Computed values

[ωB97M-V//ωB97X-D3(BJ)] GeF₃(OH)⁺ → F⁺ + GeF₂(OH) in the gas phase (remark: not checked against measurements): dissociation energy D_0 = 10.15 eV
[ωB97M-V//ωB97X-D3(BJ)] the gas-phase dissociation SeMe(iPr)⁺ → SeMe + iPr⁺ (remark: not checked against measurements): dissociation energy D_0 = 1.70 eV
[ωB97M-V//ωB97X-D3(BJ)] gas-phase dissociation Ru(CO)3(NMe3)⁺ → Ru(CO)3 + NMe3⁺ (remark: not checked against measurements): dissociation energy D_0 = 2.92 eV
[ωB97M-V//ωB97X-D3(BJ)] gas-phase dissociation VCl3(SMe)⁺ → VCl2(SMe)⁺ (rearranged) + Cl (remark: not checked against measurements): dissociation energy D_0 = 2.88 eV